First-principles data

K4Y3InS8 (space group R-3m, no. 166) by HSE06 => calculated fundamental gap including spin–orbit effects 2.27 eV